Calculated properties

hydroxylated β-Ga2O3(010), with 5.8 terminal OH and 5.8 bridging OH per nm², etch step *Ga + *OH + HF(g) → *Ga-F + H2O(g) (HF turning OH into H2O), simulation cell of 1.37 nm² by RPBE//r²SCAN+rVV10 (remark: not checked against measurements; a better way to the gas may need less) -> desorption energy of the gas-phase product 0.48 eV
(101)-oriented α-cristobalite SiO<sub>2</sub> with 4.9 single surface silanol groups per square nanometer, etch step (*NH)(*O)2SiF + HF(g) + H2O(g) → (*NH)(*O)SiF2 + *OH + H2O(g) (HF breaking the Si-O back bond, with H2O as the proton's relay; NH in place of one of the site's O neighbours), simulation cell of 1.63 nm² by HSE06-D3(BJ)//r²SCAN+rVV10 with a CCSD(T) cluster correction (remark: not checked against measurements; a better way to the gas may need less) -> desorption energy of the gas-phase product 0.69 eV
OH-terminated α-Al<sub>2</sub>O<sub>3</sub>(0001) with a bridging-OH coverage of 15.3 per nm², reaction O-H* + Zr(NEtMe)4 → O-Zr(NEtMe)3* + HNEtMe (first ligand exchange), A = 1.37 nm² per surface cell by r²SCAN+rVV10 (remark: not checked against measurements; includes a rearrangement after desorption; other bonds change too) -> product desorption energy -0.87 eV
fluorinated (10-10)-oriented wurtzite ZnO, fluorine areal density 11.9×10¹⁴ cm⁻², ligand transfer F* + TiCl4 → Cl* + TiFCl3, which hands Cl to a top Zn atom (originally bonded to 4 F and 1 O), surface area of 1.34 nm² per cell by RPBE//r²SCAN+rVV10 (remark: not checked against measurements; includes a rearrangement after desorption; the surface is metastable, as it has a lower form) -> E<sub>des</sub> of the gaseous product -1.71 eV
amorphous HfO<sub>2</sub> with 6.7 F/nm², etch step *HfF5 + *O + HF(g) + HF(g) → *HfF5-F + *O-H + HF(g) (HF splitting its H-F bond over HfF5 and O, with a second HF as the proton's relay), at a site where one Hf atom starts bonded to F at 1.89, F at 2.06, F at 2.09, F at 2.15, F at 2.16, O at 1.96 Å, 1.19 nm² cell by rev-vdW-DF2//r²SCAN+rVV10 (remark: not checked against measurements; a better way to the gas may need less; one patch of a glass that a learned potential made; one site of one small amorphous model; the surface is metastable, as it has a lower form) -> E<sub>des</sub> of the gaseous product 0.87 eV
β-Si3N4(0001) with 6.0 OH and 6.0 NH per nm², etch step (*N)2(*NH)SiF + HF(g) + H2O(g) → (*N)(*NH)SiF2 + *NH + H2O(g) (HF breaking the Si-N back bond (to *N), with H2O as the proton's relay), 1.50 nm² cell by ωB97M-V//r²SCAN+rVV10 with a CCSD(T) cluster correction (remark: not checked against measurements; a better way to the gas may need less; the surface is metastable, as it has a lower form) -> E<sub>des</sub> of the gaseous product 0.51 eV
Br-covered W(110) (0.9 Br atoms per nm² on the terrace), etch step *WBr + *Br → WBr2(g) (the W is an adatom, and takes Br from the terrace), surface area of 1.13 nm² per cell by rev-vdW-DF2//r²SCAN+rVV10 (remark: not checked against measurements; the open-shell product is less sure) -> E<sub>des</sub> of the gaseous product 7.19 eV
H-terminated Ge(001)-(2×1) under +1.5% biaxial strain, reaction H* + H* → H2(g) (recombinative desorption; both atoms leave one Ge atom) with both atoms from the first of two neighbouring top atoms that aren't dimerised (GeH-H and GeH-H), A = 2.64 nm² per surface cell by r²SCAN+rVV10 (remark: not checked against measurements; includes a rearrangement after desorption) -> product desorption energy -0.08 eV
H-terminated Si(001)-(2×1) under +1.5% biaxial strain, reaction H* + H* → H2(g) (recombinative desorption; both atoms leave one Si atom) with both atoms from the first of two neighbouring top atoms that aren't dimerised (SiH-H and SiH-H), A = 2.44 nm² per surface cell by rev-vdW-DF2//r²SCAN+rVV10 (remark: not checked against measurements; includes a rearrangement after desorption) -> product desorption energy -0.16 eV
Cl-covered Si(001)-2×1, reaction Si2H6(g) + Cl* → SiH3* + SiH3Cl(g) (exchange with a surface group; the two bonds swap partners) at a surface Ge atom next to Si, A = 2.36 nm² per surface cell by HSE06-D3(BJ)//r²SCAN+rVV10 (remark: not checked against measurements; includes a rearrangement after desorption) -> product desorption energy -0.06 eV
Br-covered Mo(110) (3.6 Br atoms per nm² on the terrace), etch step *MoBr3 + *Br → MoBr4(g) (the Mo is an adatom, and takes Br from the terrace), surface area of 1.12 nm² per cell by RPBE//r²SCAN+rVV10 (remark: not checked against measurements; the open-shell product is less sure) -> E<sub>des</sub> of the gaseous product 3.68 eV
F-covered Nb(110) (3.3 F atoms per nm² on the terrace), etch step *NbO + *F → NbOF(g) (the Nb is an adatom, and takes F from the terrace), surface area of 1.23 nm² per cell by RPBE//r²SCAN+rVV10 (remark: not checked against measurements; the open-shell product is less sure) -> E<sub>des</sub> of the gaseous product 3.54 eV, desorption energy of the gaseous product relative to its most stable adsorbed state found 3.94 eV
NH<sub>2</sub>/NH<sub>3</sub>-terminated AlN(0001) (3:1 ratio, all topmost Al sites occupied), etch step *Al + *NH2 + HI(g) → *Al-I + NH3(g) (HI turning NH2 into NH3), simulation cell of 1.00 nm² by rev-vdW-DF2//r²SCAN+rVV10 (remark: not checked against measurements; a better way to the gas may need less; other bonds change too; the polar slab has an unscreened field) -> desorption energy of the gas-phase product 1.74 eV
Cl-covered Ru(0001) (4.0 Cl atoms per nm² on the terrace), etch step *RuO + *Cl → RuOCl(g) (the Ru is an adatom, and takes Cl from the terrace), surface area of 1.01 nm² per cell by RPBE//r²SCAN+rVV10 (remark: not checked against measurements; a structure isn't fully relaxed; the open-shell product is less sure; the product is barely a minimum) -> E<sub>des</sub> of the gaseous product 3.39 eV